Simulation summary

According to MACE-MPA-0 (machine-learned potential), Ce2IrRh5B2 [I4/mmm] has a bulk modulus B of 197 GPa.

At the PET-MAD-S 1.6 (machine-learned potential) level, MgCu2SiS2Se2 [C2] shows a bulk modulus B of 69 GPa.

According to SevenNet-l3i5 (machine-learned potential), RbHgNO3Cl2 [P63/mmc] has a bulk modulus B of 15 GPa.

According to PET-OMat-S (machine-learned potential), Nb2Pt5Al [Pmmm] has a bulk modulus B of 230 GPa.